DFT results

Compound; Space group; Case; Method; Remark; Result
quartz (SiO2); P3_221, #154; B_Si–Mg_Si pair; DFT-r2SCAN; -; pairing energy ((B_Si–Mg_Si) (q = -2) from B_Si (q = -1) + Mg_Si (q = -1), energy released on pairing) 0.01 eV
HfZrO4; Pc, #7; Ti_Hf–H_i pair, an ordered alloy; DFT-HSE06; the host may rearrange around Ti_Hf(+2); pairing energy (Fermi level at the host's own trapped hole's level, energy released on pairing) 0.06 eV